Computed values

| crystal | symmetry | case | functional | electron band mass [m_0] |
|---|---|---|---|---|
| Cu2GaAlSe4 | I-4, no. 82 | +3% [100] uniaxial strain | DFT-PBEsol | 0.07 |
| Ge3Si3N8 | R3, no. 146 | - | PBE+D3(BJ) | 0.35 |
| InAlSb2 | P-4m2 | -1% biaxial strain in the (110) plane | DFT-PBEsol | 0.04 |
| WMo3S8 | Pmm2 | +1% biaxial strain in the (010) plane | rSCAN | 0.63 |